Calculated properties

PBEsol predicts that a La_Gd center (site 2 of 3) in monoclinic Gd2O3 (substitution level 1/12) has an a-axis lattice constant of 14.03 Å, a unit-cell edge length b of 3.564 Å, a c of 8.738 Å, a mean dopant–neighbour distance over the 7 closest atoms of 2.457 Å and a relative change in mean atomic volume of 1.373 %.